First-principles data

According to MACE-MPA-0 (machine-learned potential), PdNiGeSi [Pmm2, #25] has a C44 of 53.46 GPa and a VRH Poisson's ratio of 0.353.

At the EAM (force field) level, Co4CuAg3 [P-6m2, #187] shows a C44 of 35.54 GPa, a maximum zone-centre vibrational frequency of the computational cell of 248.1 1/cm and a formation energy referenced to the P-6m2 phases of CoAg and CoCu of 18.66 meV/atom.